Simulation summary

SrTiO₃ perovskite ((110) epi layer, fully strained to SrNbO₃, sp. gr. C1c1) was studied in r2SCAN+rVV10 (remark: not checked against measurements), where its strain energy relative to the stress-free cell equals 105.9 meV per formula unit, its mean in-plane stress (positive if tensile) equals 8.4 GPa and its imposed biaxial strain (positive if tensile) equals 3.13 %.
Within PBEsol, perovskite LaLuO3 ((001) film at 0% biaxial strain, space group Pnma) (remark: not checked against measurements) is found to have a strain energy relative to the stress-free cell of 0.0 meV per formula unit and a mean in-plane stress (positive if tensile) of -0.1 GPa.
Within PBEsol, rutile TiO₂ with 2 Ti replaced by Al and 1 oxygen vacancy in a supercell of 16 formula units (lowest-energy arrangement considered, +2% biaxial epitaxial strain, (001) film, space group Cm, No. 8) (remark: not checked against measurements; the rutile cell can't hold a distortion that may lower it) is found to have a strain energy relative to the stress-free cell of 22.5 meV per formula unit and a mean in-plane stress (positive if tensile) of 5.6 GPa.
Within PBEsol, rutile TiO2 ((001) film at +3% biaxial strain, space group I-4) (remark: not checked against measurements) is found to have a strain energy relative to the stress-free cell of 49.2 meV per formula unit and a mean in-plane stress (positive if tensile) of 7.4 GPa.
a SrTiO₃-based perovskite alloy with 1 La on the Sr sublattice and 1 Al on the Ti sublattice per 4 formula units (lowest arrangement found, (110) film at -2% biaxial strain, space group Pm) was studied in LDA (remark: not checked against measurements; for one orientation of the dopants), where its strain energy relative to the stress-free cell equals 66.9 meV per formula unit and its mean in-plane stress (positive if tensile) equals -8.2 GPa.
Within PBEsol, BaTiO₃ perovskite ((001) film at +1% biaxial strain, space group Amm2) (remark: not checked against measurements) is found to have a strain energy relative to the stress-free cell of 3.9 meV per formula unit and a mean in-plane stress (positive if tensile) of 1.0 GPa.
Within LDA, NaTaO₃ perovskite ((001) thin film at a biaxial misfit strain of -2%, Pnma symmetry) (remark: not checked against measurements) is found to have a strain energy relative to the stress-free cell of 47.8 meV per formula unit and a mean in-plane stress (positive if tensile) of -6.6 GPa.
Within LDA, anatase-type TiO₂ with Sn occupying 1 of the Ti sites in 8 formula units (coherently strained (001) film, biaxial ε∥ = 0%, P-42m symmetry) (remark: not checked against measurements) is found to have a strain energy relative to the stress-free cell of 0.0 meV per formula unit and a mean in-plane stress (positive if tensile) of 0.0 GPa.
Within r2SCAN+rVV10, rutile TiO2 with 1 Zr for Ti in 8 formula units ((001) film at 0% biaxial strain, space group C2/m) (remark: not checked against measurements) is found to have a strain energy relative to the stress-free cell of 0.0 meV per formula unit and a mean in-plane stress (positive if tensile) of 0.0 GPa.
Within PBEsol, the Ruddlesden-Popper form of Ca₂HfO₄ (film orientation: (001), biaxial strain: +2%, space group: Pbca) (remark: not checked against measurements) is found to have a strain energy relative to the stress-free cell of 64.0 meV per formula unit and a mean in-plane stress (positive if tensile) of 4.6 GPa.
TiO₂ (rutile) (P42/mnm film, (001) orientation, in-plane lattice interpolated 50% from unstrained toward RuO₂) was studied in PBEsol (remark: not checked against measurements), where its strain energy relative to the stress-free cell equals 13.4 meV per formula unit, its mean in-plane stress (positive if tensile) equals -5.2 GPa and its imposed biaxial strain (positive if tensile) equals -1.38 %.
Within PBEsol, rutile TiO₂ with 2 Ti replaced by Ga and 1 oxygen vacancy in a supercell of 8 formula units (lowest-energy arrangement considered, (110) film with in-plane lattice parameters fixed to those of SnO₂, SG P1) (remark: not checked against measurements; for one orientation of the dopants) is found to have a strain energy relative to the stress-free cell of 205.5 meV per formula unit, a mean in-plane stress (positive if tensile) of 12.5 GPa, a strain imposed on the film's plane through the basal lattice constant (positive if tensile) of 3.81 % and a strain imposed on the film's plane through lattice constant c (positive if tensile) of 8.21 %.